Formula; Space group; System; Method; Result
GaRhLa; P4/nmm, no. 129; point defect Pb_Ga, site fraction 1/8; HISS; DOS within ~0.4 eV of EF 0.528 states/eV per atom
Pa3P4; I-43d, no. 220; point defect V_Pa⁰, 28-atom cell, Pa-rich growth conditions; r²SCAN; E_f 3.8 eV